Computed values

transition-state theory on HSE06-D3(BJ)//r²SCAN+rVV10 gives the reaction [C2H5O]* + Ru(tmm)(CO)3 → [C2H5O]Ru(tmm)(CO)2* + CO (Ru(tmm)(CO)3 = tricarbonyl(trimethylenemethane)ruthenium) at a full inhibitor layer of ethanol (bound by EtOH + OH* → C2H5O* + H2O; 5.4 per nm²) on a-Al₂O₃ with a surface OH coverage of 7.2 per nm² (cell footprint 1.11 nm², gas pressure set to 10 Pa) (remark: not checked against measurements; one patch of a glass that a learned potential made; the slab has a lower form; with estimated vibrations) a Arrhenius activation energy of the reaction from the adsorbed state (250 °C) of 2.08 eV, a log10 of the rate constant of the reaction from the adsorbed state in s⁻¹ (250 °C) of -8.1, a log10 of the reverse rate constant in s⁻¹ (250 °C) of 12.2 and a log10 of the reaction probability per collision (250 °C) of -21.5.
transition-state theory on r²SCAN+rVV10 predicts that the reaction Mo(PhEt)2 → C16H19Mo* + H* (by C-H scission; Mo(PhEt)2 = bis(ethylbenzene)molybdenum) at a full inhibitor layer of (dimethylamino)trimethylsilane (bound by SiMe3(NMe2) → SiC5H14N* + ½ H2; 2.0 per nm²) on bare Mo(110) (1.54 nm² cell, gas at 10 Pa) (remark: not checked against measurements; an unconfirmed saddle; with estimated vibrations) has a Arrhenius activation energy of the reaction from the adsorbed state (250 °C) of 0.90 eV, a log10 of the prefactor of the reaction from the adsorbed state in s⁻¹ (250 °C) of 12.5, a log10 of the rate constant of the reaction from the adsorbed state in s⁻¹ (250 °C) of 3.7 and a log10 of the reverse rate constant in s⁻¹ (250 °C) of 1.2.
transition-state theory on optB88-vdW//r²SCAN+rVV10 predicts that the reaction Si-H* + Ru(EtCp)2 → Si-Ru(EtCp)* + EtCpH (Ru(EtCp)2 = bis(ethylcyclopentadienyl)ruthenium) at a full inhibitor layer of butylphosphonic acid (bound by BuPO3H2 + H* → PC4H10O3* + H2; 5.1 per nm²) on Si(100)-(2×1), with one H on each dimer atom (1.18 nm² cell, gas at 10 Pa) (remark: not checked against measurements; a surface atom is drawn up, over an unknown barrier; from a constrained structure, not a true saddle; its electronic state is in doubt; other bonds change too; with estimated vibrations) has a Arrhenius activation energy of the reaction from the adsorbed state (250 °C) of 5.83 eV, a log10 of the rate constant of the reaction from the adsorbed state in s⁻¹ (250 °C) of -44.8 and a log10 of the reaction probability per collision (250 °C) of -56.0.
transition-state theory on optB88-vdW//r²SCAN+rVV10 gives the reaction O-H* + Ir(acac)3 → O-Ir(acac)2* + Hacac (Ir(acac)3 = tris(acetylacetonato)iridium) at a full inhibitor layer of (dimethylamino)trimethylsilane (bound by SiMe3(NMe2) + H* → SiC3H9* + C2H7N; 0.7 per nm²) on methylated amorphous SiO₂ as a model for SiOCH, with 2.8 Si–CH₃ nm⁻² and 1.4 OH nm⁻² (cell footprint 1.45 nm², gas pressure set to 10 Pa) (remark: not checked against measurements; crowded by its periodic images; one patch of a glass that a learned potential made; the slab may have a lower form; with estimated vibrations) a Arrhenius activation energy of the reaction from the adsorbed state (250 °C) of 2.51 eV, a log10 of the rate constant of the reaction from the adsorbed state in s⁻¹ (250 °C) of -13.6 and a log10 of the forward rate per site in s⁻¹, ignoring the reverse reaction (250 °C) of -15.8.